Simulation summary

r²SCAN+rVV10 run on Si(110), with one H on each top Si atom, band of the antisymmetric Mo-O stretch of O bonded to Mo (one mode per cell) at the reacting site after the step Si-H* + MoO2Cl2 → Si-MoO2Cl* + HCl, 1.3 nm² cell (remark: the product may have lower forms) finished: harmonic wavenumber = 976 cm-1, harmonic wavenumber with D in place of H = 976 cm-1